Calculations on tetragonal AuZr (space group P4/nmm) with r2SCAN yield a states at the Fermi level of 0.52 per eV per atom.
Calculations on hexagonal ordered Hf0.5Zr0.5AuGa (space group P-6m2) with r2SCAN yield a states at the Fermi level of 0.29 per eV per atom.
With r2SCAN, we obtain for orthorhombic FeNb3B7 (space group Cmcm) a states at the Fermi level of 0.24 per eV per atom.
With r2SCAN, we obtain for MgZr3C (space group Cmcm) a states at the Fermi level of 0.74 per eV per atom.